DFT results

[DD-RSH-CAM] InAl₃P₄ (P4̄3m, No. 215), C-on-In substitution, an ordered alloy (remark: a charge may not be stable; this method missed its lab check on levels): FWHM at 300 K of the luminescence from hole capture by a centre of charge 0 = 0.51 eV
[DD-RSH-CAM] rhombohedral YOF (R-3m), interstitial Ar (remark: a lower state may be missing; the carriers may be the host's own; a charge may not be stable; this method missed its lab check on levels): 300 K emission peak width (FWHM) for capture of a CBM electron by the +1 charge state = 0.80 eV
[DFT-HSE06] wurtzite BeO, interstitial Fe (remark: a lower state may be missing; the guest may have taken a host atom's site; this method missed its lab check on levels): 300 K emission peak width (FWHM) for capture of a CBM electron by the +2 charge state = 0.81 eV
[DD-RSH-CAM] GaAl₃P₄ (P4̄3m, No. 215), Ag-on-Ga substitution, an ordered alloy: 300 K emission peak width (FWHM) for capture of a CBM electron by the -1 charge state = 0.24 eV
[DD-RSH-CAM] yttrium aluminum garnet (Y₃Al₅O₁₂), Be-on-Y substitution (remark: this method missed its lab check on levels): 300 K emission peak width (FWHM) for capture of a CBM electron by the 0 charge state = 0.84 eV
[DD-RSH-CAM] monoclinic As2Se3 (P21/c), vanadium (V, which isn't a vacancy) on As's site, on the 4e site with 3 Se neighbours at a mean 2.42 Å (remark: this method missed its lab check on levels): 300 K emission peak width (FWHM) for capture of a CBM electron by the 0 charge state = 0.34 eV
[DFT-HSE06] In3AlAs4 (P-43m), Ir on In's site, an ordered alloy: 300 K emission peak width (FWHM) for capture of a CBM electron by the +1 charge state = 0.24 eV
[DFT-HSE06] Zn₄SeS₃ (P4̄3m, No. 215), interstitial Mn, an ordered alloy (remark: a lower state may be missing; this method missed its lab check on levels): FWHM at 300 K of the luminescence from hole capture by a centre of charge +1 = 0.54 eV
[DFT-HSE06] paratellurite (TeO₂), Pd-on-Te substitution: 300 K emission peak width (FWHM) for capture of a CBM electron by the -1 charge state = 0.67 eV
[DD-RSH-CAM] cubic Sc₂O₃ (Ia3̄, No. 206), Re-on-Sc substitution, on the 8a site with 6 O neighbours at a mean 2.12 Å: 300 K emission peak width (FWHM) for capture of a CBM electron by the +2 charge state = 0.76 eV
[DD-RSH-CAM] MgAl2O4 spinel (Fd-3m), Gd on Al's site (remark: the carriers may be the host's own): 300 K emission peak width (FWHM) for capture of a CBM electron by the +1 charge state = 0.81 eV
[DD-RSH-CAM] B3 AlP, Bi-on-P substitution: 300 K emission peak width (FWHM) for capture of a CBM electron by the +1 charge state = 0.35 eV